tetragonal CsAgCdTe2 [I-4m2], (100)-oriented surface, 9.1 Å film | r²SCAN | average distance from each atom to its closest neighbor 3.009 Å | slab thickness d between the centres of the outermost atoms 10.11 Å | shortest interatomic distance d_min 2.709 Å
ScHfTe4 [P2/m], sheet, 3 layers | r²SCAN+D3(BJ) | average distance from each atom to its closest neighbor 2.872 Å | thickness excluding van der Waals radii 16.80 Å | mean interlayer spacing ⟨d⟩ 6.645 Å
tetragonal PdCuGa [I4mm], (100)-oriented surface, 6.2 Å film | r²SCAN | average distance from each atom to its closest neighbor 2.484 Å | slab thickness d between the centres of the outermost atoms 4.596 Å | shortest interatomic distance d_min 2.449 Å
rhombohedral BaPdAg2In4 [R-3m], (10-10)-oriented surface, 5.4 Å film | r²SCAN | average distance from each atom to its closest neighbor 2.857 Å | slab thickness d between the centres of the outermost atoms 5.375 Å | shortest interatomic distance d_min 2.650 Å
hexagonal triiron silicide [P6_3/mmc], (0001)-oriented surface, 4.1 Å film | GGA-PBEsol | average distance from each atom to its closest neighbor 2.404 Å | slab thickness d between the centres of the outermost atoms 2.310 Å | shortest interatomic distance d_min 2.385 Å
rhombohedral Sc3CF3 [R-3], 2D form, 2 layers | r²SCAN+D3(BJ) | average distance from each atom to its closest neighbor 2.170 Å | thickness excluding van der Waals radii 11.53 Å | mean interlayer spacing ⟨d⟩ 6.710 Å
cubic Co4AgSe8 [F-43m], (001)-oriented surface, 10.0 Å film | r²SCAN | average distance from each atom to its closest neighbor 2.331 Å | slab thickness d between the centres of the outermost atoms 8.049 Å | shortest interatomic distance d_min 2.233 Å
rhombohedral MgBiO3 [R-3], (11-20)-oriented surface, 5.6 Å film | HSE | average distance from each atom to its closest neighbor 1.973 Å | slab thickness d between the centres of the outermost atoms 4.424 Å | shortest interatomic distance d_min 1.889 Å
hexagonal CsSnSb [P6_3mc], (11-20)-oriented surface, 4.5 Å film | HSE | average distance from each atom to its closest neighbor 3.120 Å | slab thickness d between the centres of the outermost atoms 3.471 Å | shortest interatomic distance d_min 2.783 Å
hexagonal V2Fe3Si [P6_3/mmc], (10-10)-oriented surface, 12.0 Å film | r²SCAN (remark: doubtful) | average distance from each atom to its closest neighbor 2.415 Å | slab thickness d between the centres of the outermost atoms 11.13 Å | shortest interatomic distance d_min 2.237 Å
Ca4N2BrI [R-3m], (11-20) surface, 3.7 Å film | HSE | average distance from each atom to its closest neighbor 2.445 Å | slab thickness d between the centres of the outermost atoms 3.081 Å | shortest interatomic distance d_min 2.207 Å
Ca4Al2N, (110) surface slab, about 8 Å thick (on the ordered crystal's own axes), with Ba for the outermost Ca | GGA-PBEsol | average distance from each atom to its closest neighbor 2.439 Å | thickness excluding van der Waals radii 8.376 Å | distance from a substituent to the closest unsubstituted atom of the slab 2.386 Å
tetragonal Mn5Fe2Ni3 [P4/mmm], (110)-oriented surface, 8.1 Å film | GGA-PBEsol (remark: doubtful) | average distance from each atom to its closest neighbor 2.379 Å | slab thickness d between the centres of the outermost atoms 6.358 Å | shortest interatomic distance d_min 2.276 Å
tetragonal V2MoCr [P4/mmm], (110)-oriented surface, 8.4 Å film | r²SCAN | average distance from each atom to its closest neighbor 2.470 Å | slab thickness d between the centres of the outermost atoms 6.446 Å | shortest interatomic distance d_min 2.410 Å
cubic Cr2Pt6B [Fm-3m], (111)-oriented surface, 4.6 Å film | GGA-PBEsol | average distance from each atom to its closest neighbor 2.229 Å | slab thickness d between the centres of the outermost atoms 2.574 Å | shortest interatomic distance d_min 2.116 Å
Ta2NbSi2 [P4/mbm], (100) surface, 10.0 Å film | r²SCAN | average distance from each atom to its closest neighbor 2.532 Å | slab thickness d between the centres of the outermost atoms 8.564 Å | shortest interatomic distance d_min 2.423 Å
cubic RhSn2 [Fm-3m], (311)-oriented surface, 11.4 Å film | r²SCAN | average distance from each atom to its closest neighbor 2.675 Å | slab thickness d between the centres of the outermost atoms 10.33 Å | shortest interatomic distance d_min 2.608 Å
cubic V2MoMn [Fm-3m], (110)-oriented surface, 4.2 Å film | GGA-PBEsol | average distance from each atom to its closest neighbor 2.329 Å | slab thickness d between the centres of the outermost atoms 2.225 Å | shortest interatomic distance d_min 2.279 Å
orthorhombic GdTiO3, (100)-oriented surface, 11.2 Å film | GGA-PBEsol (remark: doubtful) | average distance from each atom to its closest neighbor 2.018 Å | slab thickness d between the centres of the outermost atoms 10.20 Å | shortest interatomic distance d_min 1.841 Å
rhombohedral CdHgZn3Te5 [R3m], (11-20)-oriented surface, 8.8 Å film | HSE | average distance from each atom to its closest neighbor 2.666 Å | slab thickness d between the centres of the outermost atoms 7.624 Å | shortest interatomic distance d_min 2.600 Å
monoclinic Ga2AlAsTe3 [Cm], (010)-oriented surface, 4.1 Å film | HSE | average distance from each atom to its closest neighbor 2.462 Å | slab thickness d between the centres of the outermost atoms 3.328 Å | shortest interatomic distance d_min 2.400 Å
hexagonal FrYO2 [P6_3/mmc], (11-20)-oriented surface, 7.1 Å film | r²SCAN | average distance from each atom to its closest neighbor 2.367 Å | slab thickness d between the centres of the outermost atoms 7.131 Å | shortest interatomic distance d_min 2.105 Å
trigonal RuRhCoAl [P3m1], (11-20)-oriented surface, 6.8 Å film | r²SCAN | average distance from each atom to its closest neighbor 2.461 Å | slab thickness d between the centres of the outermost atoms 5.759 Å | shortest interatomic distance d_min 2.348 Å
tetragonal Zr2TiSi2 [P4/mbm], (100)-oriented surface, 6.8 Å film | r²SCAN | average distance from each atom to its closest neighbor 2.583 Å | slab thickness d between the centres of the outermost atoms 5.612 Å | shortest interatomic distance d_min 2.405 Å